Simulation summary

amorphous HfO$_2$ with 6.7 OH/nm², ZrCl4 adsorbed, surface cell area 1.19 nm², p = 10 Pa by transition-state theory on r2SCAN+rVV10 (remark: not checked against measurements; includes a surface proton's move; one patch of a glass that a learned potential made) → log10 θ$_{eq}$ of the intact molecule at 250 °C, neglecting reactions 0.0
clean (110)-oriented NiAl surface, surface Ni atom (bonded to 6 Al and 4 Ni, and to Cl of the adsorbate; 0.2 Å below the adsorbate-free surface's top heavy atom; one of 2 alike) beside reacted SnCl4 (split into Cl3Sn (on Al and Ni) and Cl (on Al and Ni)), surface concentration Γ = 1.08 nm⁻² by r2SCAN+rVV10 (remark: other products may be lower) → distance from Ni to its nearest bonded Al neighbour 2.38 angstrom, distance from Ni to its farthest bonded Al neighbor 2.63 angstrom, shortest Ni–Ni bond 2.73 angstrom, largest bond length d(Ni–Ni) 2.84 angstrom, substrate–adsorbate bond distance d(Ni–Cl) 2.55 angstrom